Computed values

r2SCAN meta-GGA run on NaMg2Pd2Pt (P4/mmm) finished: energy of formation = -0.6 eV/atom
r2SCAN meta-GGA run on In2LiMg2 (Cmcm), non-spin-polarized finished: energy of formation = -0.2 eV/atom
r2SCAN meta-GGA run on NaBa2H2I3 (I4/mmm) finished: energy of formation = -1.4 eV/atom
r2SCAN meta-GGA run on InLa2 (P63/mmc) finished: energy of formation = -0.5 eV/atom